Calculated properties

a-SiO2 (4.1 OH/nm²), Si atom (in Cl4Si2; bonded to 3 Cl and Si) of the adsorbed product of the step O-H* + O-Si(SiCl3)Cl2* → (O)2Si(SiCl3)Cl* + HCl (earlier: Si2Cl6 binds at O-H and loses Cl as HCl; SiCl3 = trichlorosilyl), coverage 0.69 × 10¹⁴ cm⁻² by PBEsol ΔSCF on r2SCAN+rVV10 geometries (remark: its lab check passed, but had no case like this; one small patch, and a learned potential made the glass; the surface is metastable, as it has a lower form; the product may have lower forms) => core-level Si 2p3/2 binding energy (from the vacuum level of the adsorbate-free surface, calibrated to one measured line) 108.26 eV, core-level Si 2p3/2 binding-energy shift (relative to the substrate's own line) -0.32 eV
pristine p(2×2)-reconstructed Si(100) with buckled dimers, surface Si atom (bonded to 3 Si, and to F of the adsorbate; 0.4 Å below the adsorbate-free surface's top heavy atom) beside intact adsorbed TaF5, coverage 0.85 × 10¹⁴ cm⁻² by r2SCAN ΔSCF on r2SCAN+rVV10 geometries (remark: its lab check passed, but had no case like this; partly dissociated, with a bond stretched by over 18%) => core-level Si 2p3/2 binding energy (from the vacuum level of the adsorbate-free surface, calibrated to one measured line) 105.35 eV, core-level Si 2p3/2 binding-energy shift (relative to the substrate's own line) 1.10 eV, initial-state part of the Si 2p3/2 shift (relative to the substrate's own line) 0.86 eV, final-state (screening) part of the Si 2p3/2 shift (relative to the substrate's own line) 0.24 eV
bare NiSi (010) substrate (Pnma axes, b < a, c), surface Si atom (bonded to 4 Ni and Si, and to Cl and W of the adsorbate; 0.2 Å above the adsorbate-free surface's top heavy atom) beside intact adsorbed WOCl4, coverage 0.89 × 10¹⁴ cm⁻² by RPBE ΔSCF on r2SCAN+rVV10 geometries (remark: its lab check passed, but had no case like this; the thin slab distorts; the surface is metastable, as it has a lower form; at best metastable, as a reacted form is lower) => core-level Si 2p3/2 binding energy (from the Fermi level, calibrated to one measured line) 99.77 eV, core-level Si 2p3/2 binding-energy shift (relative to the substrate's own line) 0.10 eV
a-Si3N4 surface at coverages of 4.3 nm⁻² for NH2 and 4.3 nm⁻² for NH, surface Si atom (bonded to 3 N, and to O of the adsorbate; 1.9 Å below the adsorbate-free surface's top heavy atom) beside adsorbed atomic O, coverage 0.86 × 10¹⁴ cm⁻² by HSE06 ΔSCF on r2SCAN+rVV10 geometries (remark: its lab check passed, but had no case like this; one small patch, and a learned potential made the glass; the surface is metastable, as it has a lower form; a bond of the surface opens) => core-level Si 2p3/2 binding energy (from the vacuum level of the adsorbate-free surface, calibrated to one measured line) 105.48 eV, core-level Si 2p3/2 binding-energy shift (relative to the substrate's own line) 0.21 eV
(111)-oriented CoSi2 with a bare surface ending in the atomic planes Si, Co, Si, surface Si atom (bonded to 3 Co and 3 Si, and to Cl of the adsorbate; level with the adsorbate-free surface's top heavy atom) beside intact adsorbed AlMe2Cl, coverage 0.91 × 10¹⁴ cm⁻² by r2SCAN ΔSCF on r2SCAN+rVV10 geometries (remark: its lab check passed, but had no case like this; at best metastable, as a reacted form is lower) => core-level Si 2p3/2 binding energy (from the Fermi level, calibrated to one measured line) 99.62 eV, core-level Si 2p3/2 binding-energy shift (relative to the substrate's own line) 0.23 eV, initial-state part of the Si 2p3/2 shift (relative to the substrate's own line) 0.28 eV, final-state (screening) part of the Si 2p3/2 shift (relative to the substrate's own line) -0.05 eV